{"compound": "Rb6Cu3MnTa2Se4S8", "space_group": "Fddd", "method": "DFT-r2SCAN", "remark": "the magnetic order is undecided", "largest local moment [Bohr magnetons]": 2.45}
{"compound": "I3 O1 Ta1", "space_group": "C2/m", "method": "r2SCAN+rVV10", "V/N [A^3/atom]": 31.0}
{"compound": "As3 Ir1 Ni3 Se5", "space_group": "P1", "method": "DFT-r2SCAN", "mass per unit volume [g/cm³]": 7.81, "formation energy with respect to competing phases [meV/atom]": 29, "E_coh per atom [eV per atom]": 3.89, "electronic DOS g(EF) [per eV per atom]": 0.11}
{"compound": "Ca7 O48 Pt1 Ta16 (001)", "space_group": "I4/mmm", "method": "DFT-r2SCAN", "remark": "may be polar", "surface energy per unit area [J m-2]": 1.48}
{"compound": "Cr1 O16 Te7", "space_group": "P1", "method": "DFT-r2SCAN", "mass per unit volume [g/cm³]": 5.75, "formation energy with respect to competing phases [meV/atom]": 36, "E_coh per atom [eV per atom]": 3.88}
{"compound": "beta-MgCl2", "method": "r2SCAN+rVV10", "net spin moment [μB per atom]": 0.00}
{"compound": "Al1 Hg1 Pd1", "space_group": "P4mm", "method": "DFT-r2SCAN", "computed VBM–CBM gap [eV]": 0.00}
{"compound": "Ba1 Bi4 Cs1 Nb22", "space_group": "P4mm", "method": "r2SCAN+rVV10", "net spin moment [μB per atom]": 0.00}
{"compound": "Bi1 O1 Ti2", "space_group": "P21/m", "method": "r2SCAN+rVV10", "mass per unit volume [g/cm³]": 7.93, "formation energy with respect to competing phases [meV/atom]": 176, "E_coh per atom [eV per atom]": 5.20, "electronic DOS g(EF) [per eV per atom]": 0.60}
{"compound": "Ba1 Si1 Zn1", "space_group": "P63/mmc", "method": "DFT-r2SCAN", "shear modulus [GPa]": 35, "Young's modulus [GPa]": 84}
{"compound": "Sb2 Sc1 (001)", "space_group": "P4/nmm", "method": "r2SCAN+rVV10", "surface energy per unit area [J m-2]": 0.18}
{"compound": "B2 Ca1 O8 Si2 (201)", "space_group": "Pnma", "method": "DFT-r2SCAN", "surface energy per unit area [J m-2]": 0.85}